Computed values

1. 4H-SiC (space group P63mc, No. 186), C on the Si site neighboring C-site F, 4H polytype, charge -3, on the Si site with 4 C at 1.89 to 1.90 Å, atom: F with 1 C at 1.42 Å, part of the defect: PBEsol ΔSCF on r2SCAN geometries (remark: such values missed their lab check, which had only other elements) F 1s XPS chemical shift vs. F on the C site (q = +1) -3.94 eV
2. free-standing Hf0.5Zr0.5O2 slab (parent phase: polar orthorhombic Pca21, orientation: (011), cation layers: 8), polar axis along c, alternating Hf and Zr planes, 3 HCl adsorbed per 37 Å² surface cell on each side: one-shot HSE06 on r2SCAN+rVV10 orbitals and geometries (remark: not checked against measurements; it may have no barrier to the lower form; some molecules are loosely bound and turn easily; sensitive to the arrangement of H; only metastable; the k-mesh can miss a band edge) E_vac − E_CBM(bulk) at the negative polar face 3.41 eV
3. amorphous oxide with a metal composition of In:Ga:Zn = 1:3:2, O atom (bonded to 2 In and 1 Zn; 3.16 Å from the defect) at interstitial H (charge -1; as H on metal; nearest metals Ga at 1.8 Å, In at 2.1 Å, Ga at 2.5 Å, Zn at 2.6 Å and Ga at 2.6 Å): r²SCAN (remark: such values missed their lab check; a learned potential made the glass; usually not the lowest form at this charge) C_Q(¹⁷O) 5.58 MHz, electric field gradient asymmetry parameter 0.44
4. dissociation of adsorbed SiH3CH3 into adsorbed SiH2CH3 and H on the I-covered, Si-terminated TaSi2(10-12) surface (6.5 I nm⁻²), simulation cell of 1.53 nm² in the surface plane: harmonic transition-state theory on r2SCAN+rVV10//rev-vdW-DF2 (remark: the same calculation in rev-vdW-DF2 missed its lab check on clean surfaces' barriers; an adsorbed state may be short-lived; the surface itself rearranges; the barrier may be far too high, as the path may not begin at the reactant's lowest pose; the layer rearranges into a higher form than its reference, and a lower one may exist; the search may have missed a lower arrangement of the layer; the barrier may be far too high, as the top wasn't joined to the reactant; getting through the layer probably has a higher barrier; no saddle, as the path falls straight to the products) lg(k_rev/s⁻¹) at 300 °C, site-normalised, unit coverages 6.9
5. gaseous TeS, name: tellurium monosulfide: binary-encounter-Bethe (BEB) theory on G0W0 levels//ωB97X-D3(BJ) (remark: not checked against measurements) kiz (Maxwellian, Te = 2 eV) 6.3e-16 m³/s, kiz (Maxwellian, Te = 3 eV) 4.1e-15 m³/s, kiz (Maxwellian, Te = 5 eV) 2.2e-14 m³/s, kiz (Maxwellian, Te = 10 eV) 8.9e-14 m³/s
6. perovskite CaTiO3 with 2 K for Ca and 1 O vacancy per 8 formula units, Pm-symmetry configuration, lowest in energy of those found, stress σ = 0: HSE06 on r2SCAN+rVV10 geometries (remark: not checked against measurements) calculated band gap Eg 3.9 eV
7. subsurface interstitial O under the Al-terminated RuAl(100) surface, the most weakly bound atom of an adsorbed layer of 9.8 O atoms/nm² (7 per cell), with the others left on the surface, most stable site up to 2.15 Å deep: rev-vdW-DF2 (remark: the layer reconstructs the surface, and other reconstructions may be lower; metastable, as a structure with a displaced host atom lies lower) max. host atom displacement (combined effect of all O in the cell) 2.04 Å, energy cost of the host-lattice distortion caused by all O atoms in the cell together 6.19 eV
8. ZrB2 (space group P6/mmm, No. 191), Zr-site Ir: RPBE on r2SCAN geometries (remark: not checked against measurements; may not be converged with the cell's size) Ir impurity formation energy, referenced to bulk Ir and bulk Zr 5.14 eV
9. second intermediate in the aqueous cleavage of the Si-C bond of SiF3-CH2NH2 (a cluster model of a low-k film, as made or after a plasma) by F⁻, 3 further explicit waters, etchant at 1 mol/L, associative path; at this point: adduct: B3LYP-D4/C-PCM Si–C_LG distance (LG: leaving group) 1.952 Å, new Si–O bond length 1.783 Å, ∠(new ligand–central atom–leaving group) 91 °
10. gaseous SeOCl2, name: dichlorooxoselenium: binary-encounter-Bethe (BEB) theory on Hartree-Fock orbitals with an ωB97M-V threshold (remark: this method missed its lab check) maximum total EI cross section 10.3 Å²
11. corundum (Al2O3), Al-site Au, spin-polarized, total moment 2 μB at charge state 0 and 1 μB at charge state -1: r2SCAN + one-dimensional multiphonon theory with HSE06 coupling (remark: other routes probably dominate; depends on where the coupling is taken; such values missed their lab check badly, and real capture can be far faster) direct non-radiative multiphonon capture cross-section for holes at room temperature, defect initially in charge state -1 1.6e-21 cm²
12. a-In-Ga-O (cation ratio In:Ga = 3:1), O atom (bonded to 3 In; 1.71 Å from the defect) at an O vacancy holding two H (charge +2; as one H on metal and a hydroxyl; the missing O was bonded to 3 In and 1 Ga; nearest metals Ga at 2.0 Å, In at 2.1 Å, In at 2.2 Å, In at 2.4 Å and In at 3.6 Å): r²SCAN (remark: not checked against measurements; a learned potential made the glass; without the cell's charged background, about 0.2 eV higher per unit of positive charge; with the core hole its sign may differ) initial-state O 1s core-level binding energy shift relative to the O average in the defect-free film 0.16 eV, initial-state chemical shift of the O 1s XPS binding energy from the same atom's defect-free value 0.46 eV
13. Ni(CH2CHCH2)2* dissociation to Ni(CH2CHCH2)* and CH2CHCH2* on the Si-terminated NiSi2(111) surface at a precoverage of 15.6 Ni nm⁻², simulation cell of 1.15 nm² in the surface plane: r2SCAN+rVV10//rev-vdW-DF2 (remark: the same calculation in rev-vdW-DF2 missed its lab check on clean surfaces' barriers; an adsorbed state may be short-lived; an earlier saddle may be higher) intrinsic activation energy of the surface step, from the adsorbed reactant 0.08 eV
14. Br-substituted m-WO3(001), initially bare, with 1.8 O per nm² removed and 2 Br added for each, reaction O(surface) + Br2(g) → 2 Br(surface) + 1/2 O2(g), lateral cell area of 1.08 nm²: RPBE//r2SCAN+rVV10 (remark: not checked against measurements) average reaction energy from zero to this coverage 1.74 eV
15. bare TiN (100) substrate, surface Ti atom (bonded to 5 N, and to Al of the adsorbate; 0.2 Å below the adsorbate-free surface's top heavy atom) beside the adsorbed product of the step AlMe2(OiPr) → AlMe(OiPr)* + Me*, surface concentration Γ = 0.86 nm⁻²: RPBE ΔSCF on r2SCAN+rVV10 geometries (remark: its lab check passed, but had no case like this; the program warned about the relaxation's electronic state; its calibration, in a metal, may not carry over; the product may have lower forms) Ti 2p3/2 core-level binding energy (CLBE, Fermi-level reference, aligned to one measured peak) 454.41 eV
16. a-In-Ga-O (cation ratio In:Ga = 1:1), O atom (bonded to 2 In and 2 Ga; 2.91 Å from the defect) at interstitial H (charge +1; as a hydroxyl; nearest metals Ga at 2.5 Å, In at 2.6 Å, In at 2.9 Å, Ga at 3.1 Å and Ga at 3.2 Å): LAK on r2SCAN geometries (remark: such values missed their lab check; a learned potential made the glass; the sign means little, as η is near 1) C_Q(¹⁷O) -2.25 MHz